DFT results

Ta substituting for Sc at the Σ5 (210)[001] symmetric tilt grain boundary in L1_2-Al₃Sc, substituting on the most open Sc site, one solute atom per 1.12 nm² by r²SCAN (remark: not checked against measurements) => impurity segregation energy with respect to a substitutional lattice site in bulk Al₃Sc (negative if bound) 0.68 eV